Simulation summary

At the hybrid DFT (HSE06) level, Cr2 Mo1 N4 W1 (P-6m2, #187) (remark: doubtful: it includes the strain energy of another functional's geometry) shows an E_form of -0.18 eV/atom.